## orthorhombic PtPd₂Cu(110) surface [Cmcm], 10.8 Å film
DFT-r2SCAN results
⟨d_NN⟩: 2.630 angstrom
slab thickness between the outermost nuclei: 9.286 angstrom
minimum interatomic distance: 2.594 angstrom